At the GGA-PBE level, Sc5Al2InN8 [Cmm2] (remark: doubtful: it includes the strain energy of another functional's geometry) shows a mixing enthalpy with respect to Cmm2 Sc5Al3N8 and Cmm2 Sc5In3N8 of 35.68 meV atom⁻¹.